substitutional N at the Si site near the interface between SiO2 and the polar faces of 4H-SiC, 0.6 Å into the 4H-SiC from interface 2, the C face, (000-1), of 4H-SiC against SiO2, at a site bonded to 4 C by HISS (remark: one site in one model; includes a wider rearrangement of the stack; the same calculation in HSE06 missed its lab check) → Hubbard U of the defect level, U_eff, with q = 0 as the middle charge state 1.05 eV, Hubbard U of the defect level, U_eff, with q = -1 as the middle charge state 1.57 eV, Hubbard U of the defect level, U_eff, with q = -2 as the middle charge state -0.15 eV
interstitial O atom in the vicinity of the a-HfO2/a-In2O3 interface, 6.9 Å into the amorphous In2O3 from interface 1, bonded to 2 O at charge +2, bonded to 4 In at charge -2 by r2SCAN meta-GGA (remark: one site in one model; its depth differs with its charge; the same calculation in HSE06 missed its lab check) → Hubbard U of the defect level, U_eff, with q = +1 as the middle charge state 0.09 eV, Hubbard U of the defect level, U_eff, with q = 0 as the middle charge state 0.82 eV, Hubbard U of the defect level, U_eff, with q = -1 as the middle charge state -0.81 eV
interstitial H near the Al2O3/Si(001) interface, 0.2 Å into the amorphous Al2O3 from interface 1, the upper (001) face of Si against Al2O3, bonded to 1 O at charge +1, bonded to 1 Si at charge -1 by r2SCAN meta-GGA (remark: one site in one model; includes a wider rearrangement of the stack; its rebonding leaves an atom further out short of a bond; not converged with the cell's size; its depth differs with its charge; the same calculation in HSE06 missed its lab check) → Hubbard U of the defect level, U_eff, with q = 0 as the middle charge state -0.13 eV
an O vacancy near the interface of SiO2 on GaN(1-100), 0.7 Å into the amorphous SiO2 from interface 1, at a site bonded to 1 Ga + 1 Si by HISS (remark: one site in one model; the same calculation in HSE06 missed its lab check) → Hubbard U of the defect level, U_eff, with q = +1 as the middle charge state 1.09 eV
an Al vacancy near the interface of pseudomorphic Al0.5Ga0.5N on GaN(0001), 4.1 Å into the Al0.5Ga0.5N from interface 1, the Ga face, (0001), of GaN against Al0.5Ga0.5N, at a site bonded to 4 N by r2SCAN meta-GGA (remark: one site in one model; the same calculation in HSE06 missed its lab check) → Hubbard U of the defect level, U_eff, with q = -1 as the middle charge state 0.44 eV, Hubbard U of the defect level, U_eff, with q = -2 as the middle charge state 0.24 eV
O vacancy near the nitrided SiO2/Si(001) interface, 1.1 Å into the amorphous SiO2 from interface 1, at a site bonded to 2 Si by TASK (remark: one site in one model; the same calculation in HSE06 missed its lab check) → Hubbard U of the defect level, U_eff, with q = +1 as the middle charge state -2.26 eV
Si-site vacancy close to the interface of a HfO2/SiO2 bilayer on Si(110), 2.8 Å into the Si from interface 1, the upper (110) face of Si against SiO2, at a site bonded to 4 Si by HISS (remark: one site in one model; the same calculation in HSE06 missed its lab check) → Hubbard U of the defect level, U_eff, with q = -1 as the middle charge state -0.16 eV
extra carbon atom in an interstitial position near the Al2O3/SiC(0001) boundary (4H polytype), 4.0 Å into the amorphous Al2O3 from interface 2, the C face, (000-1), of 4H-SiC against Al2O3, bonded to 1 Al + 2 O at charge +2, bonded to 5 Al at charge -4 by r2SCAN meta-GGA (remark: one site in one model; includes a wider rearrangement of the stack; the defect moves or rebonds away from this site; not converged with the cell's size; its depth differs with its charge; the same calculation in HSE06 missed its lab check) → Hubbard U of the defect level, U_eff, with q = -3 as the middle charge state 0.72 eV